A freestanding sheet of zirconium ditelluride (ε_xx = +1%, other strain components zero, x ∥ shortest lattice vector) was studied in PBE, where its lowest optical phonon at the zone centre (negative if imaginary) equals 95.34 cm⁻¹.
Within GFN1-xTB (tight binding), S3SeZr2 (space group P-3m1) (remark: doubtful: it relaxed to a cell whose proportions differ from the given one's by over 8%) is found to have a lowest optical phonon at the zone centre (negative if imaginary) of 11.64 cm⁻¹.
Within PBE+U, scandium silver iron fluoride (ScAg2FeF7) (space group Imma) is found to have a magnetic moment of 0.00 μB per atom.
intermetallic RhNiAl2 (space group P4/mmm) (ε_biax = -3.6% in the (001) plane) was studied in PBE, where its volume equals 12.7 Å³ per atom.